First-principles data

* monoclinic ScAl3N4(010) [wurtzite (11-20)]/tetragonal CuGaS2(101): r2SCAN+rVV10 with HSE06 band edges valence offset (film less substrate) -1.48 eV, conduction offset (film less substrate) 1.38 eV
* P-3m1 Sc2C(0001) on R3m InSe(0001): r2SCAN+rVV10 (remark: this method failed a lab check: work of separation) work of separation 2.08 J/m²
* cubic HoHg(110) deposited on trigonal CaMg2Bi2(0001): r2SCAN+rVV10 with HSE06 band edges (remark: this method failed a lab check: a barrier's change between two metals on one substrate; 4f levels left out) electron barrier 0.510 eV
* film of trigonal CaMg2Sb2(0001) on hexagonal MoS2(0001): r2SCAN+rVV10 work of separation 0.426 J/m², shortest distance across 2.76 Å, interface dipole -0.456 eV
* BiOBr/MoTe2 heterobilayer: r2SCAN+rVV10 with HSE06 band edges (remark: this method failed a lab check: barrier for holes) hole barrier from the lower sheet into the upper 2.84 eV
* film of cubic ZrN(100) on TiO2(100) [P4_2/mnm]: r2SCAN+rVV10 (remark: this method failed a lab check: work of separation) work of separation 1.69 J/m²
* Sc2O in I4_1/amd, No. 141: r2SCAN shear modulus 74 GPa, Young's modulus 185 GPa
* BiGeTe3 in P-31m: optB86b-vdW magnetic moment 0.00 μB per atom
* interface between Cu(111) and CaMoO4(001): r2SCAN+rVV10 spacing 2.18 Å
* orthorhombic Cs2S3(010)/monoclinic ScTaO4(110): r2SCAN+rVV10 with HSE06 band edges valence offset (film less substrate) 2.78 eV, conduction offset (film less substrate) -0.600 eV
* film of cubic PdSb2(100) on cubic HfC(100): r2SCAN+rVV10 work of separation 1.38 J/m², shortest distance across 2.25 Å, contact potential 0.342 eV
* interface between Ir(111) and AlF3(01−12): r2SCAN+rVV10 with HSE06 band edges electron barrier 2.46 eV
* P-3m1 PtTe2(0001) on P-4m2 AlInAs2(100) [zincblende (110)]: r2SCAN+rVV10 with HSE06 band edges (remark: this method failed a lab check: a barrier's change between two metals on one substrate) electron barrier 0.596 eV, hole barrier 0.802 eV
* Fm-3m Pd(110) on I4/m Ga2Te5(101): r2SCAN+rVV10 (remark: this method failed a lab check: work of separation) work of separation 2.74 J/m²
* film of hexagonal Hf2S(0001) on cubic ZnTe(110): r2SCAN+rVV10 shortest distance across 2.75 Å, interface dipole 0.461 eV
* F-43m GaSb(110) on Immm LiC(011): r2SCAN+rVV10 with HSE06 band edges valence offset (film less substrate) 3.12 eV, conduction offset (film less substrate) -0.909 eV
* Ni(111) on HfO2(001) (tetragonal zirconia structure): r2SCAN+rVV10 spacing 1.67 Å
* film of cubic Ta(110) on hexagonal TaS2(0001): r2SCAN+rVV10 work of separation 2.90 J/m², shortest distance across 2.43 Å, contact potential -1.25 eV
* film of cubic Mo(100) on rhombohedral BaSnF6(10-10): r2SCAN+rVV10 shortest distance across 1.96 Å, interface dipole -0.852 eV
* P42/mnm MgF2(100) on C2/m In2Ge2O7(111), fit 2: r2SCAN+rVV10 work of separation 1.29 J/m², shortest distance across 1.99 Å, interface dipole 0.237 eV
* Ti2GaC MAX phase: r2SCAN volume 13.6 Å³ per atom
* EuOsSi2 in P2_1/m, No. 11: r2SCAN formation energy -0.66 eV per atom
* Ca2ScO3 in Immm, No. 71: r2SCAN calculated band gap 0.00 eV
* GeSi7 in R3m, No. 160: r2SCAN density 2.73 g/cm³, energy above competing phases 5 meV/atom, cohesive energy 4.56 eV/atom
* P63/mcm Zr5Ge3(10-10) on P4/mmm CoPt(001): r2SCAN+rVV10 work of separation 4.78 J/m², shortest distance across 2.76 Å, contact potential -1.39 eV
* WSi2N4/Mo0.5W0.5Se2 heterobilayer: r2SCAN+rVV10 with HSE06 band edges electron barrier from the lower sheet into the upper 0.686 eV
* cubic TiW(110) [bcc (110)] deposited on tetragonal CdZnTe2(100) [zincblende (110)]: r2SCAN+rVV10 with HSE06 band edges (remark: this method failed a lab check: a barrier's change between two metals on one substrate) electron barrier 0.0473 eV, hole barrier 1.48 eV
* film of hexagonal SrPd5(0001) on cubic VRh3(111): r2SCAN+rVV10 work of separation 4.12 J/m², shortest distance across 2.68 Å, contact potential -0.0447 eV
* ZrSi on top of CdSe(000-1): r2SCAN with HSE06 band edges (remark: this method failed a lab check: a barrier's change between two contacts on one III–V crystal; this method failed a lab check: a barrier's change between two nitrides or other such compounds on Si or Ge) electron barrier 0.104 eV, hole barrier 1.31 eV
* interface between W(110) and YF3(010): r2SCAN+rVV10 with HSE06 band edges electron barrier 3.61 eV
* film of cubic ZnSe2(100) on monoclinic TaON(11-1): r2SCAN+rVV10 work of separation 0.520 J/m², shortest distance across 1.99 Å, interface dipole -0.211 eV
* film of cubic Ta(110) on trigonal CaMg2As2(0001), lattice match 3: r2SCAN+rVV10 shortest distance across 2.74 Å, interface dipole 2.43 eV